compound & symmetry & system & theory & remark & result \\
\hline
Os$_{2}$Al$_{3}$ & I4/mmm, #139 & freestanding 1.42-nm-thick (001)-oriented thin film, [110] transport at 300 K, 10 atomic layers, two Al-terminated surfaces with an as-cut outer Al–Os interlayer distance of 1.26 Å & RPBE on rescaled r²SCAN geometries & not checked against measurements & width-normalized ballistic conductance at ΔE$_{F}$ = -0.2 eV 12.2 G₀/nm; width-normalized ballistic conductance at ΔE$_{F}$ = -0.1 eV 10.2 G₀/nm; width-normalized ballistic conductance at ΔE$_{F}$ = +0.1 eV 8.23 G₀/nm; width-normalized ballistic conductance at ΔE$_{F}$ = +0.2 eV 7.63 G₀/nm \\
Ni2Al3 & P-3m1 & free-standing 1.11 nm thick (10-10) film, 10 atomic layers, both faces Al-terminated, 300 K, current along [0001] & PBEsol on rescaled r²SCAN geometries & not checked against measurements & ballistic Landauer conductance per width 5.09 G₀/nm; ballistic conductance per unit area 0.356 ×10¹⁵ S/m²; area-normalized ballistic conductance relative to bulk 0.770; conductivity ratio σ/σ$_{bulk}$ assuming equal, constant relaxation times 0.628 \\
MoP (molybdenum monophosphide) & P$\bar{6}$m2, #187 & freestanding 1.13-nm-thick (11$\bar{2}$0)-oriented thin film, 7 layers of atoms, upper face decorated with ordered oxygen adatoms (5.6 nm⁻²), J ∥ [0001], T = 300 K & PBEsol + non-self-consistent spin-orbit coupling on rescaled r²SCAN geometries & not checked against measurements; functionals differ widely on its moments; run without spin, though it may be magnetic & width-normalized ballistic conductance at ΔE$_{F}$ = -0.2 eV 7.62 G₀/nm; width-normalized ballistic conductance at ΔE$_{F}$ = -0.1 eV 6.73 G₀/nm; width-normalized ballistic conductance at ΔE$_{F}$ = +0.1 eV 7.72 G₀/nm; width-normalized ballistic conductance at ΔE$_{F}$ = +0.2 eV 6.79 G₀/nm \\
NbAs (niobium monoarsenide) & I4$_{1}$md, #109 & freestanding 1.13-nm-thick (112)-oriented thin film, [11$\bar{1}$] transport at 300 K, asymmetrically terminated film of 10 atomic planes, Nb-terminated top side decorated with ordered H adatoms at an areal density of 3.2 nm⁻² & r2SCAN meta-GGA & not checked against measurements; magnetic here, unlike the bulk, perhaps spuriously; functionals differ widely on its moments; very sensitive to the Fermi level & ballistic Landauer conductance per width 0.928 G₀/nm; ballistic conductance per unit area 0.0635 ×10¹⁵ S/m²; area-normalized ballistic conductance relative to bulk 2.14; conductivity ratio σ/σ$_{bulk}$ assuming equal, constant relaxation times 1.11; majority-spin ballistic conductance fraction G$_{maj}$/(G$_{maj}$ + G$_{min}$) 89 %; ballistic conductance normalised by that of the bare film for the same transport direction 0.876 \\
Pd2Al3 & P-3m1 & free-standing 0.84 nm thick (11-20) film, 4 atomic layers, 300 K, current along [1-100] & PBEsol on rescaled r²SCAN geometries & not checked against measurements & ballistic Landauer conductance per width 6.78 G₀/nm; ballistic conductance per unit area 0.624 ×10¹⁵ S/m²; area-normalized ballistic conductance relative to bulk 1.09; conductivity ratio σ/σ$_{bulk}$ assuming equal, constant relaxation times 0.721 \\
Re & P63/mmc & free-standing 1.34 nm thick (0001) film, 6 atomic layers, 300 K, current along [1-100] & PBEsol on rescaled r²SCAN geometries & not checked against measurements & ballistic Landauer conductance per width 20.8 G₀/nm; ballistic conductance per unit area 1.21 ×10¹⁵ S/m²; area-normalized ballistic conductance relative to bulk 1.04; conductivity ratio σ/σ$_{bulk}$ assuming equal, constant relaxation times 1.14 \\
ZrN (zirconium(III) nitride) & Fm$\bar{3}$m, #225 & freestanding 3.04-nm-thick (111)-oriented thin film, 23 atomic layers, Zr-terminated on both sides, T = 300 K, transport along [10$\bar{1}$] & PBEsol on rescaled r²SCAN geometries & not checked against measurements; functionals differ widely on its moments; another spin state competes & width-normalized ballistic conductance at ΔE$_{F}$ = -0.2 eV 25.6 G₀/nm; width-normalized ballistic conductance at ΔE$_{F}$ = -0.1 eV 26.2 G₀/nm; width-normalized ballistic conductance at ΔE$_{F}$ = +0.1 eV 27.0 G₀/nm; width-normalized ballistic conductance at ΔE$_{F}$ = +0.2 eV 29.3 G₀/nm \\
VSi$_{2}$ (vanadium disilicide) & P6$_{2}$22, #180 & freestanding 2.32-nm-thick (0001)-oriented thin film, at 300 K, for charge transport in the [11$\bar{2}$0] direction in a slab of 11 atomic planes & r2SCAN meta-GGA & not checked against measurements; magnetic here, unlike the bulk, perhaps spuriously & width-normalized ballistic conductance at ΔE$_{F}$ = -0.2 eV 8.95 G₀/nm; width-normalized ballistic conductance at ΔE$_{F}$ = -0.1 eV 8.40 G₀/nm; width-normalized ballistic conductance at ΔE$_{F}$ = +0.1 eV 8.20 G₀/nm; width-normalized ballistic conductance at ΔE$_{F}$ = +0.2 eV 8.99 G₀/nm \\
Mo & Im-3m & free-standing 1.18 nm thick (111) film, 13 atomic layers, with 5.8 H atoms/nm² adsorbed in an ordered layer on the top face, 300 K, current along [1-21] & PBEsol on rescaled r²SCAN geometries & not checked against measurements & ballistic Landauer conductance per width 7.70 G₀/nm; ballistic conductance per unit area 0.508 ×10¹⁵ S/m²; area-normalized ballistic conductance relative to bulk 0.398; conductivity ratio σ/σ$_{bulk}$ assuming equal, constant relaxation times 0.134; ballistic conductance normalised by that of the bare film for the same transport direction 1.00 \\
Al3Sc & Pm-3m & free-standing 1.3 nm thick (110) film, 9 atomic layers, both faces Al-terminated, with 4.2 N atoms/nm² adsorbed in an ordered layer on the top face, 300 K, current along [001] & PBEsol on rescaled r²SCAN geometries & not checked against measurements & ballistic Landauer conductance per width 7.93 G₀/nm; ballistic conductance per unit area 0.474 ×10¹⁵ S/m²; area-normalized ballistic conductance relative to bulk 0.811; conductivity ratio σ/σ$_{bulk}$ assuming equal, constant relaxation times 0.504; ballistic conductance normalised by that of the bare film for the same transport direction 0.758 \\
W (wolfram) & Im$\bar{3}$m, #229 & freestanding 1.12-nm-thick (110)-oriented thin film, 5 layers of atoms, upper face decorated with ordered fluorine adatoms (7 nm⁻²), J ∥ [001], T = 300 K & r2SCAN meta-GGA & not checked against measurements & width-normalized ballistic conductance at ΔE$_{F}$ = -0.2 eV 13.6 G₀/nm; width-normalized ballistic conductance at ΔE$_{F}$ = -0.1 eV 13.8 G₀/nm; width-normalized ballistic conductance at ΔE$_{F}$ = +0.1 eV 14.9 G₀/nm; width-normalized ballistic conductance at ΔE$_{F}$ = +0.2 eV 15.6 G₀/nm \\
W$_{2}$N (ditungsten nitride) & I4$_{1}$/amd, #141 & freestanding 0.64-nm-thick (100)-oriented thin film, at 300 K, for charge transport in the [001] direction in a slab of 3 atomic planes & RPBE on rescaled r²SCAN geometries & not checked against measurements & width-normalized ballistic conductance at ΔE$_{F}$ = -0.2 eV 3.87 G₀/nm; width-normalized ballistic conductance at ΔE$_{F}$ = -0.1 eV 4.46 G₀/nm; width-normalized ballistic conductance at ΔE$_{F}$ = +0.1 eV 3.84 G₀/nm; width-normalized ballistic conductance at ΔE$_{F}$ = +0.2 eV 4.87 G₀/nm \\